Relaxed structures from a DFT study of Pb on Zr's site in ZrO2 (P21/c)

They can include metastable forms and reference structures, such as a clean host or a free molecule. Learned potentials proposed many of the starting structures, and made any amorphous part.

A periodic cell (O96PbZr47, charge -2), relaxed in HSE06:
144
Lattice="-4.2917 -10.4497 -5.2508 4.2917 -10.4497 5.2508 -11.1685 5.2249 5.2802" pbc="T T T"
Zr -3.378 -10.252 -3.731
O -5.077 -9.238 -2.919
O -4.655 -6.375 -2.707
O -4.504 -11.834 -2.508
O -2.596 -9.788 -1.881
O -2.612 -14.806 -1.823
O -7.792 -9.569 -1.813
O -2.634 -4.343 -1.83
Zr -6.033 -10.644 -1.512
Zr -6.11 -5.431 -1.529
Zr -3.811 -13.296 -1.094
Zr -8.972 -8.062 -1.093
Pb -3.759 -7.979 -1.117
O -2.113 -17.39 -0.79
O -7.247 -12.156 -0.772
O -2.061 -12.244 -0.812
O -12.387 -6.974 -0.812
O -7.281 -6.963 -0.792
O -1.814 -6.903 -0.71
O -0.206 -19.628 -0.182
O -5.396 -14.409 -0.118
O -0.216 -14.429 -0.121
O -10.543 -9.198 -0.118
O -0.208 -9.201 -0.103
O -10.542 -3.953 -0.099
O -5.397 -3.872 -0.142
O -0.222 -3.948 -0.117
O -5.569 -9.304 0.048
O -4.877 -11.759 0.127
O -10.079 -6.486 0.132
O -5.118 -6.32 0.221
O -3.051 -13.982 0.801
O -8.269 -8.689 0.84
O -13.365 -3.499 0.83
O -8.211 -3.505 0.813
O -3.057 -3.508 0.789
O -2.989 -8.763 1.023
Zr -1.355 -18.068 1.086
Zr -6.48 -12.823 1.105
Zr -1.349 -12.831 1.107
Zr -11.617 -7.635 1.11
Zr -6.503 -7.623 1.121
Zr -1.317 -7.611 1.146
Zr -11.66 -2.386 1.134
Zr -6.491 -2.392 1.098
Zr -1.349 -2.393 1.113
Zr -4.272 -15.459 1.527
Zr 0.879 -15.457 1.517
Zr -9.394 -10.231 1.545
Zr 0.911 -10.233 1.53
Zr -4.267 -4.976 1.541
Zr 0.933 -5.004 1.527
Zr -4.246 0.215 1.541
Zr -4.266 -10.211 1.556
Zr -9.402 -5.003 1.557
O -12.79 -6.159 1.785
O -2.549 -6.1 1.843
O -7.68 -0.876 1.829
O -2.678 -16.643 1.853
O -2.542 -11.37 1.858
O -7.679 -11.328 1.851
O -7.711 -6.117 1.869
O -2.58 -0.945 1.853
O -5.832 -14.323 2.521
O -0.667 -14.263 2.506
O -10.961 -9.12 2.53
O -0.626 -9.119 2.541
O -10.967 -3.877 2.534
O -5.82 -3.875 2.513
O -0.658 -3.901 2.507
O -5.82 1.34 2.51
O -5.828 -9.086 2.589
O -5.387 -17.024 2.762
O -10.486 -11.802 2.753
O -5.369 -11.794 2.767
O -0.188 -11.763 2.758
O -10.479 -6.589 2.765
O -5.368 -6.565 2.797
O -0.212 -6.574 2.763
O -10.498 -1.332 2.763
O -5.364 -1.349 2.758
O -8.638 -14.796 3.446
O -3.511 -14.77 3.428
O 1.697 -9.541 3.415
O -8.641 -4.327 3.447
O -8.642 -9.57 3.459
O -3.532 -9.614 3.516
O -3.489 -4.319 3.453
O -8.646 0.869 3.452
Zr -6.924 -15.894 3.743
Zr -12.058 -10.685 3.747
Zr -1.783 -10.671 3.739
Zr -12.066 -5.475 3.731
Zr -6.93 -5.445 3.743
Zr -1.781 -5.447 3.728
Zr -6.924 -0.229 3.737
Zr -6.921 -10.664 3.755
Zr -12.036 -0.183 3.752
Zr 0.472 -13.274 4.14
Zr -9.828 -13.282 4.165
Zr -4.695 -13.277 4.172
Zr -9.826 -8.063 4.188
Zr -4.691 -8.059 4.18
Zr 0.467 -8.072 4.16
Zr -9.844 -2.822 4.197
Zr -4.666 -2.817 4.17
Zr -9.819 2.397 4.177
O -8.104 -12.178 4.48
O -2.974 -12.179 4.47
O 2.193 -12.157 4.464
O -2.971 -6.955 4.459
O -8.112 -6.945 4.481
O -8.084 -1.746 4.458
O -1.119 -9.171 5.137
O -6.224 -3.955 5.136
O -6.255 -9.186 5.175
O -10.92 -11.739 5.344
O -5.788 -11.717 5.397
O -0.645 -11.694 5.376
O -10.927 -6.515 5.415
O -5.793 -6.49 5.406
O -0.658 -6.494 5.372
O -5.773 -1.267 5.387
O -10.938 3.939 5.399
O -10.759 -1.263 5.452
O 1.211 -8.748 6.029
O -9.06 -8.711 6.078
O -3.935 -8.699 6.097
O -9.039 -3.522 6.069
O -3.915 -3.482 6.074
O -9.05 1.709 6.06
Zr -7.354 -7.61 6.379
Zr -2.205 -7.617 6.362
Zr -7.341 -2.398 6.362
Zr -5.104 -10.227 6.797
Zr -5.1 -4.997 6.788
O -8.56 -11.343 7.113
O -8.539 -6.117 7.112
O -3.386 -6.094 7.077
O -8.51 -0.897 7.113
O -6.651 -9.078 7.779
O -6.66 -3.88 7.753
O -6.207 -6.556 8.028
Zr -7.775 -5.444 9.005

A periodic cell (O96PbZr47, charge +1, net moment 1 μB), relaxed in HSE06:
144
Lattice="-4.2917 -10.4497 -5.2508 4.2917 -10.4497 5.2508 -11.1685 5.2249 5.2802" pbc="T T T"
Zr -3.393 -10.237 -3.733
O -4.984 -9.131 -2.799
O -4.505 -11.804 -2.503
O -4.53 -6.545 -2.529
O -2.603 -14.769 -1.841
O -2.65 -9.601 -1.781
O -7.763 -9.547 -1.832
O -2.618 -4.347 -1.828
Zr -6.069 -10.689 -1.539
Zr -6.096 -5.423 -1.518
Zr -3.811 -13.295 -1.099
Zr -8.966 -8.06 -1.09
Pb -3.828 -7.986 -1.119
O -2.106 -17.386 -0.793
O -7.276 -12.162 -0.779
O -2.105 -12.171 -0.779
O -7.255 -6.935 -0.766
O -2.05 -6.973 -0.708
O -12.417 -6.919 -0.749
O -0.223 -19.631 -0.14
O -5.385 -14.412 -0.114
O -0.219 -14.403 -0.129
O -10.524 -9.175 -0.106
O -5.317 -9.195 -0.096
O -0.226 -9.172 -0.104
O -10.535 -3.952 -0.099
O -5.387 -3.943 -0.119
O -0.216 -3.948 -0.129
O -4.952 -11.748 0.124
O -10.076 -6.492 0.147
O -4.936 -6.469 0.144
O -3.048 -13.98 0.782
O -8.181 -8.752 0.798
O -13.362 -3.517 0.828
O -8.195 -3.514 0.792
O -3.042 -3.518 0.789
Zr -1.355 -18.068 1.082
Zr -6.523 -12.862 1.107
Zr -1.346 -12.853 1.097
O -3.013 -8.761 1.106
Zr -11.641 -7.601 1.131
Zr -6.509 -7.607 1.13
Zr -11.657 -2.395 1.135
Zr -6.496 -2.381 1.113
Zr -1.333 -2.396 1.1
Zr -1.243 -7.584 1.179
Zr -4.258 -15.454 1.529
Zr 0.911 -15.449 1.514
Zr -4.313 -10.326 1.546
Zr -9.401 -10.229 1.54
Zr 0.933 -10.232 1.521
Zr -9.407 -4.996 1.545
Zr -4.233 -4.989 1.544
Zr 0.934 -4.981 1.527
Zr -4.251 0.219 1.535
O -2.549 -16.571 1.845
O -2.546 -0.912 1.842
O -7.69 -11.357 1.862
O -2.563 -11.401 1.87
O -12.845 -6.115 1.886
O -7.699 -6.124 1.856
O -2.519 -6.116 1.857
O -7.704 -0.915 1.873
O -5.818 -14.324 2.518
O -0.65 -14.333 2.501
O -10.958 -9.103 2.522
O -5.81 -9.119 2.527
O -0.611 -9.11 2.524
O -10.97 -3.882 2.536
O -5.81 -3.874 2.513
O -0.648 -3.887 2.505
O -5.808 1.345 2.511
O -5.358 -17.013 2.766
O -10.505 -11.794 2.771
O -5.356 -11.778 2.774
O -0.2 -11.794 2.753
O -10.508 -6.562 2.778
O -5.371 -6.556 2.763
O -0.185 -6.564 2.766
O -10.514 -1.34 2.78
O -5.364 -1.336 2.757
O -3.382 -9.427 3.284
O -8.625 -14.769 3.428
O -3.483 -14.748 3.418
O 1.693 -9.559 3.419
O -8.634 -9.545 3.432
O -8.633 -4.313 3.429
O -3.478 -4.315 3.423
O -8.616 0.93 3.408
Zr -6.923 -15.9 3.746
Zr -1.718 -10.697 3.723
Zr -6.936 -5.434 3.745
Zr -1.776 -5.441 3.74
Zr -6.926 -0.218 3.745
Zr -12.065 -10.672 3.751
Zr -6.949 -10.667 3.758
Zr -12.071 -5.447 3.774
Zr -12.066 -0.21 3.752
Zr -9.832 -13.289 4.175
Zr -4.686 -13.278 4.179
Zr 0.487 -13.296 4.156
Zr -9.832 -8.053 4.172
Zr 0.491 -8.073 4.165
Zr -4.705 -8.014 4.162
Zr -9.828 -2.829 4.177
Zr -4.691 -2.832 4.158
Zr -9.821 2.397 4.172
O -8.133 -12.157 4.502
O 2.192 -12.174 4.46
O -3.004 -12.087 4.494
O -8.12 -6.933 4.486
O -2.99 -6.912 4.485
O -8.126 -1.701 4.491
O -6.241 -9.172 5.143
O -1.086 -9.195 5.13
O -6.247 -3.958 5.144
O -10.944 -11.716 5.399
O -5.803 -11.718 5.4
O -0.632 -11.729 5.374
O -10.942 -6.494 5.405
O -5.781 -6.503 5.387
O -0.645 -6.506 5.385
O -10.922 -1.254 5.415
O -5.788 -1.271 5.391
O -10.94 3.956 5.404
O -3.878 -8.797 5.973
O 1.238 -8.743 6.04
O -3.915 -3.528 6.045
O -9.055 -8.744 6.064
O -9.058 -3.509 6.065
O -9.049 1.718 6.058
Zr -7.354 -7.622 6.373
Zr -2.202 -7.621 6.355
Zr -7.35 -2.388 6.376
Zr -5.104 -10.234 6.79
Zr -5.11 -5.009 6.8
O -8.57 -11.371 7.146
O -3.412 -6.155 7.117
O -8.542 -6.13 7.11
O -8.542 -0.897 7.116
O -6.675 -9.12 7.775
O -6.667 -3.887 7.771
O -6.215 -6.576 8.019
Zr -7.778 -5.451 9.005

A periodic cell (O96PbZr47), relaxed in HSE06:
144
Lattice="-4.2917 -10.4497 -5.2508 4.2917 -10.4497 5.2508 -11.1685 5.2249 5.2802" pbc="T T T"
Zr -3.389 -10.234 -3.747
O -4.986 -9.148 -2.808
O -4.503 -11.809 -2.504
O -4.52 -6.569 -2.511
O -2.624 -9.6 -1.858
O -2.617 -14.778 -1.831
O -7.777 -9.556 -1.825
O -2.617 -4.329 -1.837
Zr -6.059 -10.675 -1.527
Zr -6.087 -5.437 -1.512
Zr -3.814 -13.286 -1.097
Zr -8.97 -8.063 -1.086
Pb -3.798 -8.021 -1.08
O -2.109 -17.396 -0.796
O -7.259 -12.164 -0.779
O -2.1 -12.175 -0.786
O -12.41 -6.938 -0.771
O -7.267 -6.937 -0.773
O -2.026 -6.928 -0.767
O -0.225 -19.632 -0.148
O -5.381 -14.404 -0.116
O -0.223 -14.407 -0.126
O -10.535 -9.182 -0.105
O -5.401 -9.181 -0.106
O -0.222 -9.185 -0.118
O -10.537 -3.955 -0.105
O -0.221 -3.95 -0.127
O -5.388 -3.942 -0.117
O -4.928 -11.716 0.133
O -10.082 -6.493 0.144
O -4.954 -6.455 0.15
O -3.051 -13.963 0.798
O -8.208 -8.735 0.81
O -13.358 -3.51 0.809
O -8.206 -3.512 0.808
O -3.049 -3.515 0.794
O -3.023 -8.744 0.856
Zr -1.351 -18.078 1.09
Zr -6.495 -12.838 1.111
Zr -1.34 -12.846 1.104
Zr -11.643 -7.613 1.125
Zr -6.506 -7.614 1.125
Zr -1.304 -7.612 1.137
Zr -11.652 -2.391 1.126
Zr -6.495 -2.394 1.114
Zr -1.341 -2.394 1.103
Zr -4.251 -15.453 1.531
Zr 0.912 -15.451 1.519
Zr -9.402 -10.229 1.545
Zr -4.245 -10.238 1.548
Zr 0.911 -10.234 1.525
Zr -9.404 -5 1.547
Zr -4.241 -4.996 1.545
Zr 0.917 -4.997 1.525
Zr -4.253 0.216 1.538
O -2.537 -16.57 1.84
O -2.533 -6.122 1.849
O -7.688 -0.896 1.85
O -2.548 -0.91 1.841
O -2.537 -11.359 1.852
O -7.691 -11.348 1.853
O -12.838 -6.125 1.859
O -7.696 -6.12 1.857
O -5.815 -14.331 2.514
O -0.657 -14.34 2.503
O -10.964 -9.107 2.526
O -5.814 -9.109 2.515
O -0.653 -9.115 2.517
O -10.965 -3.88 2.528
O -5.81 -3.882 2.517
O -0.657 -3.891 2.503
O -5.816 1.342 2.516
O -5.359 -17.019 2.764
O -10.511 -11.792 2.773
O -5.362 -11.795 2.765
O -0.205 -11.799 2.755
O -10.51 -6.568 2.776
O -5.364 -6.569 2.771
O -0.2 -6.572 2.761
O -10.507 -1.34 2.772
O -5.362 -1.344 2.764
O -8.633 -14.777 3.434
O -3.491 -14.775 3.427
O -8.634 -9.552 3.436
O -3.489 -9.57 3.445
O 1.675 -9.557 3.416
O -8.635 -4.325 3.439
O -3.479 -4.326 3.434
O -8.636 0.894 3.438
Zr -6.922 -15.896 3.742
Zr -6.927 -10.671 3.745
Zr -1.772 -10.681 3.741
Zr -6.925 -5.446 3.747
Zr -1.771 -5.448 3.736
Zr -12.058 -0.203 3.746
Zr -6.926 -0.223 3.745
Zr -12.076 -10.675 3.755
Zr -12.076 -5.451 3.756
Zr -9.829 -13.285 4.169
Zr -4.685 -13.282 4.169
Zr 0.475 -13.289 4.153
Zr -9.83 -8.06 4.174
Zr -4.676 -8.061 4.165
Zr 0.474 -8.069 4.158
Zr -9.832 -2.834 4.177
Zr -4.678 -2.831 4.167
Zr -9.824 2.394 4.172
O -8.122 -12.162 4.484
O -2.972 -12.17 4.476
O 2.185 -12.167 4.462
O -8.12 -6.94 4.482
O -2.966 -6.944 4.471
O -8.119 -1.718 4.481
O -6.242 -9.181 5.144
O -1.097 -9.184 5.139
O -6.241 -3.955 5.144
O -10.947 -11.72 5.403
O -5.792 -11.721 5.395
O -0.639 -11.72 5.385
O -10.941 -6.5 5.407
O -5.789 -6.494 5.394
O -0.638 -6.495 5.385
O -10.922 -1.265 5.415
O -5.789 -1.27 5.394
O -10.945 3.95 5.396
O 1.231 -8.741 6.042
O -9.06 -8.739 6.064
O -3.916 -8.729 6.063
O -9.064 -3.511 6.07
O -3.912 -3.507 6.058
O -9.061 1.717 6.066
Zr -7.35 -7.615 6.37
Zr -2.202 -7.617 6.366
Zr -7.355 -2.392 6.374
Zr -5.103 -10.23 6.792
Zr -5.106 -5.002 6.793
O -8.554 -11.35 7.116
O -8.55 -6.127 7.109
O -3.395 -6.121 7.101
O -8.545 -0.895 7.113
O -6.668 -9.104 7.771
O -6.67 -3.883 7.768
O -6.218 -6.568 8.021
Zr -7.786 -5.452 8.999

A periodic cell (O96PbZr47, charge -1, net moment 1 μB), relaxed in HSE06:
144
Lattice="-4.2917 -10.4497 -5.2508 4.2917 -10.4497 5.2508 -11.1685 5.2249 5.2802" pbc="T T T"
Zr -3.384 -10.245 -3.742
O -5.034 -9.196 -2.865
O -4.582 -6.465 -2.61
O -4.503 -11.821 -2.505
O -2.604 -9.697 -1.873
O -2.615 -14.792 -1.828
O -7.786 -9.564 -1.817
O -2.625 -4.334 -1.834
Zr -6.045 -10.659 -1.516
Zr -6.096 -5.435 -1.52
Zr -3.814 -13.29 -1.095
Zr -8.971 -8.062 -1.088
Pb -3.768 -8.01 -1.096
O -2.111 -17.394 -0.794
O -7.253 -12.161 -0.775
O -2.08 -12.209 -0.8
O -12.4 -6.956 -0.791
O -7.274 -6.951 -0.784
O -1.927 -6.912 -0.738
O -0.216 -19.631 -0.165
O -5.389 -14.408 -0.117
O -0.221 -14.419 -0.123
O -10.54 -9.19 -0.112
O -0.216 -9.193 -0.112
O -10.54 -3.954 -0.102
O -5.393 -3.906 -0.13
O -0.222 -3.949 -0.122
O -5.494 -9.25 -0.017
O -4.901 -11.743 0.13
O -10.082 -6.49 0.138
O -5.035 -6.386 0.186
O -3.053 -13.972 0.799
O -8.241 -8.709 0.827
O -13.362 -3.505 0.819
O -8.209 -3.508 0.81
O -3.054 -3.512 0.792
O -3.006 -8.756 0.936
Zr -1.352 -18.07 1.09
Zr -6.488 -12.832 1.108
Zr -1.346 -12.838 1.106
Zr -11.631 -7.625 1.117
Zr -6.501 -7.62 1.121
Zr -1.307 -7.609 1.144
Zr -11.657 -2.389 1.13
Zr -6.493 -2.393 1.106
Zr -1.347 -2.393 1.109
Zr -4.262 -15.455 1.529
Zr 0.892 -15.456 1.519
Zr -9.398 -10.23 1.545
Zr 0.909 -10.234 1.528
Zr -4.255 -4.987 1.542
Zr 0.923 -5 1.527
Zr -4.249 0.216 1.54
Zr -4.259 -10.225 1.552
Zr -9.401 -5.003 1.551
O -2.604 -16.601 1.843
O -12.816 -6.147 1.825
O -2.54 -6.112 1.847
O -7.685 -0.887 1.84
O -2.564 -0.928 1.848
O -2.541 -11.365 1.855
O -7.685 -11.337 1.851
O -7.701 -6.117 1.861
O -5.825 -14.328 2.517
O -0.664 -14.302 2.503
O -10.964 -9.114 2.528
O -0.642 -9.116 2.528
O -10.965 -3.88 2.53
O -5.815 -3.879 2.515
O -0.658 -3.896 2.505
O -5.819 1.34 2.514
O -5.823 -9.097 2.558
O -5.372 -17.022 2.762
O -10.501 -11.798 2.762
O -5.367 -11.795 2.767
O -0.197 -11.781 2.756
O -10.494 -6.58 2.77
O -5.365 -6.568 2.784
O -0.205 -6.573 2.763
O -10.504 -1.337 2.769
O -5.364 -1.347 2.761
O -8.637 -14.787 3.44
O -3.501 -14.772 3.427
O -8.64 -9.563 3.448
O 1.684 -9.55 3.416
O -8.639 -4.327 3.443
O -3.484 -4.323 3.444
O -8.641 0.882 3.445
O -3.509 -9.59 3.478
Zr -6.923 -15.895 3.743
Zr -1.779 -10.676 3.74
Zr -12.067 -5.467 3.743
Zr -6.927 -5.447 3.744
Zr -1.777 -5.448 3.733
Zr -12.047 -0.191 3.749
Zr -6.925 -0.226 3.741
Zr -12.069 -10.68 3.75
Zr -6.924 -10.668 3.751
Zr 0.473 -13.281 4.146
Zr -9.83 -13.284 4.166
Zr -4.69 -13.28 4.17
Zr -9.828 -8.064 4.182
Zr -4.685 -8.061 4.173
Zr 0.471 -8.071 4.161
Zr -9.838 -2.83 4.186
Zr -4.672 -2.825 4.169
Zr -9.823 2.395 4.175
O -8.114 -12.171 4.481
O -2.974 -12.173 4.474
O 2.188 -12.162 4.463
O -8.116 -6.944 4.481
O -2.969 -6.95 4.466
O -8.105 -1.731 4.471
O -1.107 -9.178 5.138
O -6.234 -3.956 5.14
O -6.249 -9.184 5.162
O -10.935 -11.73 5.372
O -5.791 -11.719 5.397
O -0.642 -11.708 5.381
O -10.934 -6.508 5.411
O -5.792 -6.493 5.4
O -0.648 -6.496 5.379
O -10.853 -1.265 5.433
O -5.783 -1.269 5.39
O -10.943 3.943 5.397
O 1.222 -8.743 6.037
O -9.061 -8.725 6.072
O -3.925 -8.716 6.079
O -9.054 -3.516 6.07
O -3.915 -3.495 6.066
O -9.056 1.712 6.062
Zr -7.354 -7.614 6.374
Zr -2.204 -7.618 6.364
Zr -7.349 -2.395 6.368
Zr -5.104 -10.229 6.796
Zr -5.104 -5 6.791
O -8.557 -11.346 7.114
O -8.546 -6.121 7.11
O -3.392 -6.109 7.09
O -8.532 -0.897 7.111
O -6.661 -9.091 7.776
O -6.667 -3.882 7.76
O -6.214 -6.563 8.024
Zr -7.782 -5.448 9.002
